We ran r2SCAN+rVV10 on a surface O atom (bonded to H and 2 Al; donating an H bond to O; 3.1 Å below the adsorbate-free surface's top heavy atom) beside intact adsorbed NH on a-Al2O3 (7.2 OH/nm²) (adsorption density 0.90 nm⁻²) (remark: one small patch, and a learned potential made the glass; the surface is metastable, as it has a lower form; at best metastable, as a reacted form is lower; a bond of the surface opens) and found that its O–H bond length is 1.01 Å, its shortest O–Al bond is 1.77 Å, its largest bond length d(O–Al) is 1.80 Å and its H···O distance as donor D in D–H···O is 1.60 Å.
When a surface O atom (bonded to H and Si; 0.8 Å below the adsorbate-free surface's top heavy atom) beside reacted hexafluoroacetylacetone (enol) (split into C5HF6O2 (on Si) and H (on O)) on dried amorphous SiO2 surface with strained, exposed Si and a free OH density of 1.4 nm⁻² (adsorption density 0.69 nm⁻²) is calculated with r2SCAN+rVV10 (remark: one small patch, and a learned potential made the glass; the surface is metastable, as it has a lower form; other products may be lower), the O–H bond length is 0.96 Å and the O–Si bond length is 1.61 Å.
When a surface O atom (bonded to H and Hf, and to Hf of the adsorbate; 0.1 Å above the adsorbate-free surface's top heavy atom) beside reacted HfCp(NMe2)3 (split into C9H17HfN2 (on O) and C2H7N (with H from the slab, with no bond to the surface)) on amorphous HfO2 with 6.7 OH per nm² (coverage 0.84 per nm²) is calculated with r2SCAN+rVV10 (remark: one small patch, and a learned potential made the glass; other products may be lower), the O–H bond length is 0.96 Å, the O–Hf bond length is 2.09 Å and the r(O_surf–Hf_ads) is 2.30 Å.